Computed values

YMn2B2 (space group I4/mmm) was studied in DFT (r2SCAN) (remark: metallic, and in good metals electrons carry most of the heat), where its B/G equals 1.15, its speed of longitudinal sound waves equals 6.71 km s⁻¹, its transverse wave speed cT equals 4.26 km s⁻¹, its Debye velocity equals 4.68 km s⁻¹, its Debye temperature θD equals 601 K and its lower limit of lattice thermal conductivity equals 1.6 W/mK.